Simulation summary

When a Sc-for-Hf substitution (ScHf) in o-hafnium dioxide [Pca21] (charge +1, spin 1, about C1 symmetry, nucleus: Sc with 7 O at 2.08 to 2.28 Å, part of the defect, 2.15 Å from the atom with the most spin) is calculated with HSE06 (remark: transition-metal guests' couplings missed their lab check; a lower, rearranged state exists; the electron may be partly the host's own), the isotropic ⁴⁵Sc hyperfine coupling a is -11.8 MHz and the axial ⁴⁵Sc hyperfine coupling b (A∥ = a + 2b) is 0.38 MHz.
We ran DD-PBE0 on HSE06 geometries on a Sc-for-Si substitution adjacent to a Cl-for-C substitution (ScSi–ClC) in 4H-silicon carbide (4H polytype, charge +1, spin 1/2, on the quasi-cubic site of C and the quasi-cubic site of Si, about Cs symmetry, nucleus: Sc with 4 C at 2.06 to 2.36 Å and 1 Cl at 2.49 Å, part of the defect, 4.11 Å from the atom with the most spin) (remark: transition-metal guests' couplings missed their lab check) and found that its isotropic ⁴⁵Sc hyperfine coupling a is 0.34 MHz and its axial ⁴⁵Sc hyperfine coupling b (A∥ = a + 2b) is 0.54 MHz.
We ran HSE06 on a Sc-for-Zr substitution adjacent to a Nb-for-Zr substitution (ScZr–NbZr) in m-zirconium oxide (charge -1, spin 1/2, about C1 symmetry, nucleus: Sc with 7 O at 2.07 to 2.32 Å, part of the defect, 3.87 Å from the atom with the most spin) (remark: transition-metal guests' couplings missed their lab check) and found that its isotropic ⁴⁵Sc hyperfine coupling a is 3.87 MHz and its axial ⁴⁵Sc hyperfine coupling b (A∥ = a + 2b) is 0.72 MHz.